Simulation summary

PBEsol on HSE06 geometries run on anatase titanium dioxide, Ni_Ti center, charge +1, spin 1/2, about Cs symmetry, nucleus: O with 1 Ni at 1.84 Å and 2 Ti at 1.95 to 1.97 Å, 3.65 Å from the atom with the most spin (remark: a lower, rearranged state exists) finished: ¹⁷O isotropic hyperfine coupling constant = 3.63 MHz, ¹⁷O anisotropic HFCC A_aniso (A∥ = A_iso + 2A_aniso) = 5.02 MHz, e²qQ/h for ¹⁷O = -5.91 MHz, spin-up minus spin-down electron count in the atom's Voronoi cell = 0.019 electrons
PBEsol on HSE06 geometries run on zircon-type hafnium silicate, Y_Hf–N_O, charge 0, spin 1, about Cs symmetry, nucleus: O with 1 Si at 1.63 Å and 2 Hf at 2.13 to 2.29 Å, 2.59 Å from the atom with the most spin, mean of 2 alike finished: ¹⁷O isotropic hyperfine coupling constant = -7.42 MHz, ¹⁷O anisotropic HFCC A_aniso (A∥ = A_iso + 2A_aniso) = -7.53 MHz, e²qQ/h for ¹⁷O = -2.09 MHz, spin-up minus spin-down electron count in the atom's Voronoi cell = 0.089 electrons